We ran r²SCAN on the (100) surface of CoNiCu (P4/nmm) (3.7 Å film) and found that its net moment is 0.9 μB/atom.
We ran rev-vdW-DF2 on a Si dopant on an Al site (Si_Al) in C38-type MnAlGe (1 in every 8 substituted) (remark: doubtful: it includes the strain energy of another functional's geometry) and found that its substitution energy is 0.8 eV.
When AuN2Te (P-1) is calculated with rev-vdW-DF2, the energy of formation is 0.0 eV/atom.
When the (11-20) surface of Sc4InAl (P-6m2) (9.8 Å film) is calculated with SOGGA, the work function is 3.7 eV.